Formula; Space group; Case; Method; Theoretical band gap [eV]
MgCd4Te5; I-4m2; -1% biaxial strain in the (001) plane; TASK; 2.25
monoclinic Ge3 Si2 Sn1; Cm, #8; (001)-plane biaxial strain: -2%; LC-ωPBE; 4.81
orthorhombic Be1 S1 Se2 Zn2; Imm2, #44; -; TASK; 3.64
cubic Co1 Mo1 Nb1 Ti1; F-43m, #216; -; hybrid DFT (HSE06); 0.00
In2Au3P5; R3m; -; HISS; 0.00
Cs2Li4BiSb; Pmm2; -; hybrid DFT (HSE06); 1.10
tetragonal Mo2 Ru1 Ti1; I4/mmm, #139; -; hybrid DFT (HSE06); 0.00
InGa3TiSb5; R3m; -; WC; 0.00